Formula; Symmetry; Case; Theory; Result
TiTaNbC3; P3m1; -; r²SCAN; average DOS within approximately ±0.4 eV of the Fermi level 0.314 states/eV per atom
TiSi; Cmmm; V_Si^{0}, (010) biaxial strain ε = +0.8%, 32-atom cell, Si-rich limit; PET-OMat-S (machine-learned potential); formation energy E_f 1.8 eV